{"compound": "FeMo8Ta", "space_group": "P4/m", "system": "(210) slab", "method": "DFT-r2SCAN", "surface energy [J/m2]": 3.12}
{"compound": "BiLaSb", "space_group": "I4/mmm", "method": "r²SCAN+rVV10", "formation energy [eV/atom]": -0.86}
{"compound": "orthorhombic-I HfO2", "space_group": "Pbca", "method": "DFT-r2SCAN", "formation energy [eV/atom]": -3.79, "experiment": "HfO2 (phase not stated): formation enthalpy -1113.7 kJ/mol"}
{"compound": "MgSiF6", "space_group": "R-3", "system": "temperature: 300, mass of: Si, mass: 195.1", "method": "Boltzmann equation in r²SCAN, with Si's mass set to 195.1", "share of the lattice thermal conductivity that is tunnelling between modes at 300 K by the Boltzmann equation in r2SCAN, with one element's mass changed [%]": 3.10, "share of the heat-carrying phonons' scattering that is by four-phonon collisions at 300 K by the Boltzmann equation in r2SCAN, with one element's mass changed [%]": 14.9, "free path beyond which half of the heat is carried at 300 K by the Boltzmann equation in r2SCAN, with one element's mass changed [nm]": 28.7, "lattice thermal conductivity along a at 300 K by the Boltzmann equation in r2SCAN, with one element's mass changed [W/(m K)]": 8.07, "lattice thermal conductivity along b at 300 K by the Boltzmann equation in r2SCAN, with one element's mass changed [W/(m K)]": 8.07, "lattice thermal conductivity along c at 300 K by the Boltzmann equation in r2SCAN, with one element's mass changed [W/(m K)]": 10.08}
{"compound": "Ga2Ge2Ir2RuZn", "space_group": "Pnna", "method": "DFT-r2SCAN", "density [g/cm³]": 11.58, "energy above competing phases [meV/atom]": 26, "cohesive energy [eV/atom]": 4.81}
{"compound": "B2HgO5Sr", "space_group": "P-1", "system": "gap: HSE06, wavelength: 589, thickness: 500", "method": "DFT-r2SCAN", "calculated Kane energy of the transition across the least direct gap [eV]": 0.00}
{"compound": "2H-SnS2", "space_group": "P-3m1", "method": "DFT-HSE06", "calculated least direct gap [eV]": 2.74, "calculated band gap with spin-orbit coupling [eV]": 2.32, "experiment": "smallest direct gap 2.88 eV (CdI2 type (C6), direct transition, optical absorption), band gap 2.1 eV (berndtite)"}
{"compound": "BiCoTe", "space_group": "P213", "method": "r²SCAN+rVV10", "volume [Å³/atom]": 21.3}
{"compound": "Ca3Ga3Ni2", "space_group": "Cmcm", "method": "r²SCAN, from the optical spectrum", "plasma energy of the free electrons [eV]": 3.43}
{"compound": "CuMg2Se6", "space_group": "P-3", "method": "r²SCAN+rVV10", "remark": "the magnetic order is undecided", "magnetic moment [μB/atom]": 0.06}
{"compound": "HoNaS2", "space_group": "R-3m", "system": "carriers: electrons", "method": "PBEsol, with HSE06's band energies", "electrons' density-of-states mass on HSE06's bands [mₑ]": 1.28}
{"compound": "CoCuFe4", "space_group": "P3m1", "method": "DFT-r2SCAN", "density [g/cm³]": 8.25, "energy above competing phases [meV/atom]": 101, "cohesive energy [eV/atom]": 4.54, "states at Fermi level [per eV per atom]": 0.58}
{"compound": "zinc-blende GeSi", "space_group": "F-43m", "method": "PBEsol, with HSE06's band energies", "momentum relaxation time of holes [fs]": 250, "hole mobility from full matrix elements, along the best axis [cm²/(V s)]": 1400, "size of the Seebeck coefficient with 10¹⁸ holes per cm³, by that model [μV/K]": 340, "holes' density-of-states mass on HSE06's bands [mₑ]": 0.52, "weighted electron mobility, the mobility times the density-of-states mass to the power 3/2 [cm²/(V s)]": 1100, "weighted hole mobility, the mobility times the density-of-states mass to the power 3/2 [cm²/(V s)]": 510}
{"compound": "Be3O13Si3Zn4", "space_group": "P-43n", "method": "DFT-HSE06", "calculated band gap [eV]": 5.16}
{"compound": "AgAs5Ga2Si2", "space_group": "C2", "method": "DFT-r2SCAN", "bulk modulus [GPa]": 73}
{"compound": "P2Rb4Zn", "space_group": "R-3m", "method": "DFT-HSE06", "calculated least direct gap [eV]": 1.65}